Computed values

According to r2SCAN, CuIn (space group Cmcm) has an absorption of a small sphere in water (400 to 700 nm) of 11 μm²/μm³ and an absorption of a small sphere in water (700 to 1350 nm) of 2.3 μm²/μm³.
At the r2SCAN level, Sc4CO (space group Imma) shows an absorption of a small sphere in water (400 to 700 nm) of 24 μm²/μm³ and an absorption of a small sphere in water (700 to 1350 nm) of 8.6 μm²/μm³.
According to r2SCAN, Sr2MgGa4Sn3 (space group P-4m2) has an absorption of a small sphere in water (400 to 700 nm) of 12 μm²/μm³ and an absorption of a small sphere in water (700 to 1350 nm) of 4.1 μm²/μm³.
According to r2SCAN, Ba2SrIn2 (space group P-3m1) has an absorption of a small sphere in water (400 to 700 nm) of 33 μm²/μm³ and an absorption of a small sphere in water (700 to 1350 nm) of 6.2 μm²/μm³.
At the r2SCAN level, Sc2Mg2Ru (space group I4/mmm) shows an absorption of a small sphere in water (400 to 700 nm) of 17 μm²/μm³ and an absorption of a small sphere in water (700 to 1350 nm) of 4.8 μm²/μm³.
At the r2SCAN+rVV10 level, La4CSe2S (space group P2/m) shows an absorption of a small sphere in water (400 to 700 nm) of 13 μm²/μm³ and an absorption of a small sphere in water (700 to 1350 nm) of 18 μm²/μm³.
At the r2SCAN level, Pd5Pt6Al (space group Immm) shows an absorption of a small sphere in water (400 to 700 nm) of 14 μm²/μm³ and an absorption of a small sphere in water (700 to 1350 nm) of 2.6 μm²/μm³.
At the r2SCAN level, Sc2ZrS (space group R3m) shows an absorption of a small sphere in water (400 to 700 nm) of 20 μm²/μm³ and an absorption of a small sphere in water (700 to 1350 nm) of 5.7 μm²/μm³.
At the r2SCAN level, Sc8SnS4 (space group I4/m) shows an absorption of a small sphere in water (400 to 700 nm) of 22 μm²/μm³ and an absorption of a small sphere in water (700 to 1350 nm) of 7.7 μm²/μm³.
According to r2SCAN, Sc6Mg5Ag (space group Cmmm) has an absorption of a small sphere in water (400 to 700 nm) of 26 μm²/μm³ and an absorption of a small sphere in water (700 to 1350 nm) of 7.0 μm²/μm³.
According to r2SCAN, ScMoB3 (space group Cmcm) has an absorption of a small sphere in water (400 to 700 nm) of 14 μm²/μm³ and an absorption of a small sphere in water (700 to 1350 nm) of 4.7 μm²/μm³.
According to r2SCAN, ThGe2 (space group Cmcm) has an absorption of a small sphere in water (400 to 700 nm) of 14 μm²/μm³ and an absorption of a small sphere in water (700 to 1350 nm) of 4.8 μm²/μm³.
According to r2SCAN, PrIr4B4 (space group P42/n) has an absorption of a small sphere in water (400 to 700 nm) of 12 μm²/μm³ and an absorption of a small sphere in water (700 to 1350 nm) of 4.8 μm²/μm³.
According to r2SCAN, Y2TiRh4Ge3 (space group P-4m2) has an absorption of a small sphere in water (400 to 700 nm) of 14 μm²/μm³ and an absorption of a small sphere in water (700 to 1350 nm) of 5.5 μm²/μm³.
At the r2SCAN level, LaSc4Ag5 (space group P4/mmm) shows an absorption of a small sphere in water (400 to 700 nm) of 27 μm²/μm³ and an absorption of a small sphere in water (700 to 1350 nm) of 8.3 μm²/μm³.
At the r2SCAN level, AuZn4Ga (space group Imma) shows an absorption of a small sphere in water (400 to 700 nm) of 6.4 μm²/μm³ and an absorption of a small sphere in water (700 to 1350 nm) of 2.4 μm²/μm³.